Computed values

DD-PBE0 on HSE06 geometries gives the point defect Zn_Sn in tetragonal rutile SnO₂ (charge -1, spin 1/2, about Cs symmetry, nucleus: Sn with 6 O at 2.01 to 2.08 Å, 4.69 Å from the atom with the most spin) (remark: the isotropic part lacks core polarization) an isotropic ¹¹⁹Sn hyperfine coupling a of 15.9 MHz and an axial ¹¹⁹Sn hyperfine coupling b (A∥ = a + 2b) of 0.36 MHz.